r2SCAN gives TaW intermetallic [#11] a mean Bader effective charge Q_B of Ta of 0.47 e and a mean Bader effective charge Q_B of W of -0.47 e.